Calculated properties

crystal & space group & case & theory & remark & spin-up minus spin-down p occupation in the atom's PAW sphere [electrons] \\
\hline
ordered Hf$_{0.5}$Zr$_{0.5}$O$_2$ & Pc, No. 7 & $\mathrm{Al_{Hf}}$–$\mathrm{Si_{Hf}}$ pair, polar orthorhombic phase, Hf and Zr in alternate (001) planes, charge 0, spin 1/2, about C1 symmetry, nucleus: O with 1 Al at 1.83 Å and 1 Zr at 2.15 Å, with the most spin & HSE & a lower, rearranged state exists & 0.580 \\
alpha-Al$_2$O$_3$ & R$\bar{3}$c, No. 167 & $\mathrm{C_{Al}}$–$\mathrm{Mg_{Al}}$ pair, charge +3, spin 3/2, about C1 symmetry, nucleus: O with 3 Al at 1.86 to 2.00 Å, 2.77 Å from the atom with the most spin & HSE & the ground state is unsure & 0.587 \\
m-HfO$_2$ & - & $\mathrm{W_{Hf}}$–$\mathrm{H_{i}}$ pair, charge -1, spin 1, about C1 symmetry, nucleus: O with 2 Hf at 2.02 to 2.10 Å, 1 W at 2.04 Å and 1 H at 2.13 Å, 2.04 Å from the atom with the most spin & HSE & - & 0.011 \\
monoclinic ZrO2 & P21/c & Ga on Zr's site, charge 0, spin 1/2, about C1 symmetry, nucleus: O with 1 Ga at 2.16 Å and 2 Zr at 2.28 to 2.29 Å, with the most spin & HSE & a lower, rearranged state exists & 0.703 \\
wurtzite GaN & P6$_3$mc, No. 186 & $\mathrm{Fe_{Ga}}$–$\mathrm{P_{N}}$ pair, charge 0, spin 5/2, about C3v symmetry, nucleus: N with 3 Ga at 1.94 Å and 1 Fe at 1.95 Å, 1.95 Å from the atom with the most spin, mean of 3 alike & HSE & - & 0.100 \\
alpha-quartz SiO2 & P3221 & Al on Si's site next to S on O's site, charge +2, spin 1/2, about C1 symmetry, nucleus: O with 2 Si at 1.59 to 1.64 Å, 3.05 Å from the atom with the most spin & HSE & - & 0.008 \\
beta-Ga2O3 & C2/m & Fe on Ga's site next to S on O's site, charge +2, spin 5/2, on the O site with 3 Ga at a mean 1.91 Å and the Ga site with 6 O at a mean 2.00 Å, about C1 symmetry, nucleus: O with 3 Ga at 1.89 to 2.07 Å and 1 Fe at 2.10 Å, 2.1 Å from the atom with the most spin & HSE & - & 0.057 \\